First-principles data

## Ca2AgAuPb4 [P-4m2]
GGA-PBEsol results
N(E) within ~0.4 eV of E$_{F}$: 0.462 states/eV per atom
mixing energy relative to CaAgPb$_{2}$ and CaAuPb$_{2}$ in the P4/nmm structure: -2.857 meV/atom

## CdLiRb$_{2}$F$_{6}$ [Fm$\bar{3}$m, cubic], K$_{\mathrm{Li}}$, 1 in every 4 substituted
r2SCAN+D4 results
N(E) within ~0.4 eV of E$_{F}$: 0.541 states/eV per atom

## Co2NiAl [P4/mmm]
LDA results
N(E) within ~0.4 eV of E$_{F}$: 1.294 states/eV per atom
electron spin polarization in an energy window around E$_{F}$: -51.65 %
largest local magnetic moment (spin contribution): 1.193 Bohr magnetons

## LaZnC [C2/m]
HSEsol results
N(E) within ~0.4 eV of E$_{F}$: 0.568 states/eV per atom

## Ir$_{2}$Si [Pnma, orthorhombic], Sb$_{\mathrm{Ir}}$ (site 1 of 2), 1 in every 16 substituted
GGA-PBEsol results
N(E) within ~0.4 eV of E$_{F}$: 0.480 states/eV per atom

## Ta2TiSi3C6 [P3m1], neutral Si vacancy (site 1 of 3), 36-atom cell
r²SCAN results
N(E) within ~0.4 eV of E$_{F}$: 0.357 states/eV per atom

## PdPt$_{4}$Co [P4/mmm, tetragonal]
HSE results
N(E) within ~0.4 eV of E$_{F}$: 0.564 states/eV per atom
electron spin polarization in an energy window around E$_{F}$: -32.92 %
largest local magnetic moment (spin contribution): 2.398 Bohr magnetons

## PdPtZr$_{6}$ [Pm$\bar{3}$, cubic], Zr$_{\mathrm{Pt}}^{×}$, 32-atom supercell
r2SCAN+SOC results
N(E) within ~0.4 eV of E$_{F}$: 1.124 states/eV per atom

## rhombohedral Ag1 In1 Pd2 Sc4 [R-3m, No. 166], neutral palladium vacancy, 32-atom host supercell
HSE results
N(E) within ~0.4 eV of E$_{F}$: 0.550 states/eV per atom

## Zr$_{3}$Hf$_{4}$N$_{7}$ [C2/m, monoclinic], V$_{\mathrm{Hf}}^{×}$ (site 2 of 2), 42-atom supercell
N12 results
N(E) within ~0.4 eV of E$_{F}$: 0.287 states/eV per atom

## Ag$_{8}$Pt [I4/mmm, tetragonal], Li$_{\mathrm{Ag}}$ (next to 10 Ag and 2 Pt), 1 in every 24 substituted
BEEF-vdW results
N(E) within ~0.4 eV of E$_{F}$: 0.232 states/eV per atom

## MoW$_{2}$NbS$_{8}$ [Pmm2, orthorhombic], S$_{\mathrm{W}}^{×}$ (site 1 of 2), 24-atom supercell
MS1 results
N(E) within ~0.4 eV of E$_{F}$: 0.362 states/eV per atom

## beta′-Mg$_{9}$Si$_{5}$, Al$_{\mathrm{Mg}}$ (11-fold site), 1 in every 18 substituted
MS-PBEl results
N(E) within ~0.4 eV of E$_{F}$: 0.149 states/eV per atom

## GaCo$_{3}$Sc$_{2}$ [P6$_{3}$/mmc, hexagonal]
PBEsol+SOC results
N(E) within ~0.4 eV of E$_{F}$: 1.229 states/eV per atom

## SnAu$_{2}$SrBa [C2, monoclinic]
LDA results
N(E) within ~0.4 eV of E$_{F}$: 0.413 states/eV per atom

## Ni$_{8}$Co$_{4}$Y [C2/m, monoclinic]
r²SCAN results
N(E) within ~0.4 eV of E$_{F}$: 0.953 states/eV per atom
electron spin polarization in an energy window around E$_{F}$: -66.57 %
largest local magnetic moment (spin contribution): 1.742 Bohr magnetons

## AgRuO$_{3}$ [Pmmm, orthorhombic], V$_{\mathrm{O}}^{×}$ (2-fold site), 30-atom supercell
r²SCAN results
N(E) within ~0.4 eV of E$_{F}$: 0.578 states/eV per atom

## ZrTa2C3 [C2/c]
HSE results
N(E) within ~0.4 eV of E$_{F}$: 0.235 states/eV per atom

## tetragonal spinel V$_{2}$ZnO$_{4}$, Ru$_{\mathrm{V}}$, 1 in every 8 substituted
GAM results
N(E) within ~0.4 eV of E$_{F}$: 0.676 states/eV per atom
electron spin polarization in an energy window around E$_{F}$: 8.75 %
net magnetic moment of the simulation cell (spin only): 1.399 Bohr magnetons
largest local magnetic moment (spin contribution): 1.849 Bohr magnetons

## Sc$_{4}$GeN$_{3}$ [P6$_{3}$/mmc, hexagonal], Sn$_{\mathrm{Ge}}$, with 25% tin
r²SCAN results
N(E) within ~0.4 eV of E$_{F}$: 0.182 states/eV per atom

## MoTi$_{3}$Si$_{4}$ [Pm, monoclinic]
rSCAN results
N(E) within ~0.4 eV of E$_{F}$: 0.554 states/eV per atom

## Sn$_{2}$Zn$_{4}$Co$_{4}$SiGe [Imm2, orthorhombic]
GGA-PBEsol results
N(E) within ~0.4 eV of E$_{F}$: 0.596 states/eV per atom
mixing energy relative to Co$_{2}$Zn$_{2}$SnSi and Co$_{2}$Zn$_{2}$SnGe in the Amm2 structure: 0.727 meV/atom

## AlAg [Fmm2, orthorhombic], Pb$_{\mathrm{Ag}}$ (site 2 of 4), 1 in every 12 substituted
HSE results
N(E) within ~0.4 eV of E$_{F}$: 0.329 states/eV per atom

## Al$_{2}$La$_{3}$ [P4/mbm, tetragonal]
r²SCAN results
N(E) within ~0.4 eV of E$_{F}$: 1.123 states/eV per atom

## gamma-AlTi, vanadium at the Ti position, 1 in every 16 substituted
mTASK results
N(E) within ~0.4 eV of E$_{F}$: 0.711 states/eV per atom

## CrCa$_{3}$N$_{3}$ [Cmcm, orthorhombic], V$_{\mathrm{N}}^{×}$ (site 2 of 2), 28-atom supercell
HSE results
N(E) within ~0.4 eV of E$_{F}$: 0.044 states/eV per atom
electron spin polarization in an energy window around E$_{F}$: -76.91 %
net magnetic moment of the simulation cell (spin only): 5 Bohr magnetons

## LaPtNi3Pd [Imma]
GGA-PBEsol results
N(E) within ~0.4 eV of E$_{F}$: 1.041 states/eV per atom
G$_{H}$: 68.01 GPa
VRH Young's modulus: 179.5 GPa
highest phonon frequency at q = 0 for the cell used in the calculation: 308.6 cm⁻¹
Poisson's ratio ν$_{H}$ in the Hill approximation: 0.320
polycrystalline longitudinal sound velocity: 4.819 km s⁻¹

## In$_{5}$CoHf [P4/mmm, tetragonal], Cd$_{\mathrm{In}}$ (12-fold site), 1 in every 20 substituted
GGA-PBEsol results
N(E) within ~0.4 eV of E$_{F}$: 0.454 states/eV per atom

## alpha-Ta$_{5}$Si$_{3}$ [I4/mcm, tetragonal], Pb$_{\mathrm{Si}}$ (9-fold site), with 16.7% lead
HSEsol results
N(E) within ~0.4 eV of E$_{F}$: 0.311 states/eV per atom

## cubic Laves phase Rh$_{2}$Ca, Cd$_{\mathrm{Ca}}$, 1 in every 8 substituted
GGA-PBEsol results
N(E) within ~0.4 eV of E$_{F}$: 1.036 states/eV per atom

## In$_{3}$Hf$_{5}$ [P6$_{3}$/mcm, hexagonal], V$_{\mathrm{Hf}}^{×}$ (8-fold site), 32-atom supercell
GGA-PBEsol results
N(E) within ~0.4 eV of E$_{F}$: 0.926 states/eV per atom

## orthorhombic Co$_{2}$Si, Zn$_{\mathrm{Co}}$ (site 2 of 2), 1 in every 16 substituted
HSE results
N(E) within ~0.4 eV of E$_{F}$: 0.235 states/eV per atom
electron spin polarization in an energy window around E$_{F}$: 4.55 %
net magnetic moment of the simulation cell (spin only): 14.32 Bohr magnetons
largest local magnetic moment (spin contribution): 1.639 Bohr magnetons